formula; symmetry; case; functional; remark; result
Au; Fm-3m; freestanding [111]-oriented nanowire, 1.47 nm in diameter,, 69 atoms/cell; DFT (r2SCAN); -; density of states at the Fermi level 0.348 states/(eV atom)
W(C2H5)F2(ads) → WF2(ads) + C2H5(ads) on W(110); -; -; harmonic transition-state theory on RPBE//rev-vdW-DF2; -; "log10 of the forward rate constant in s⁻¹ (200 °C) 6.5; log10 of the forward rate constant in s⁻¹ (300 °C) 7.6; log10 of the forward rate constant in s⁻¹ (400 °C) 8.4; log10 of the backward rate constant in s⁻¹ (300 °C, per site at unit coverages) 6.8"
Al substituting for Si at the (110) twin boundary in MnP-type NiSi; -; one solute atom per 0.68 nm²; DFT (r2SCAN); not checked against measurements; segregation energy from a substitutional site in bulk NiSi (negative if bound) (most stable site) -0.33 eV
Si vacancy with added H near the interface of HfO2/SiO2 on Si0.75Ge0.25(001) strained to Si; -; 3.1 Å into Si0.75Ge0.25 from interface 1 (top (001) face of Si0.75Ge0.25, in contact with SiO2); hybrid DFT (HSE06); "one site in one model; this method missed its lab check"; isotropic Si-29 hyperfine coupling of the atom with the most spin (charge state -4) -617.0 MHz